Hf3Ni4Si4 (Immm, orthorhombic) by DFT (r2SCAN) -> magnetic moment per atom 0.0 μ_B/atom
Fe3Co3As2S (P-62m, hexagonal) by DFT (PBE) -> magnetic moment per atom 0.7 μ_B/atom
ordered W0.5Mo0.5ReB (Fmm2, orthorhombic) by DFT (r2SCAN) -> magnetic moment per atom 0.0 μ_B/atom
EuIrSi3 (I4mm, tetragonal) by DFT (PBE) -> magnetic moment per atom 0.0 μ_B/atom